First-principles data

We ran r2SCAN on Al9Pd2La3 (Immm) and found that its ε_2^inter(0.5 eV) is 46, its ε_2^inter(0.75 eV) is 38, its ε_2^inter(1 eV) is 37, its ε_2^inter(1.25 eV) is 35, its ε_2^inter(1.5 eV) is 30 and its ε_2^inter(2 eV) is 29. When NiFe2 (Cmcm) is calculated with r2SCAN, the ε_2^inter(3 eV) is 15 and the ε_2^inter(5 eV) is 5.7.